r2SCAN predicts that the TiIr3/GaN(10-10) interface has a γ_int of 2.11 J/m^2.